Simulation summary

HfZrCrN3 in P3m1 / HSE06 / max. atomic spin moment m_s: 2.478 μ_B